Computed values

DFT-r2SCAN gives NbFe₄Cu (F4̄3m, #216) a d ln μ/d ln V of the magnetic moment μ of 2.02.
r2SCAN+rVV10 predicts that Ba8PdN2 (C2/m) has a d ln μ/d ln V of the magnetic moment μ of -0.76.
DFT-r2SCAN predicts that antiperovskite manganese copper nitride (Pm3̄m, #221) has a d ln μ/d ln V of the magnetic moment μ of 0.47.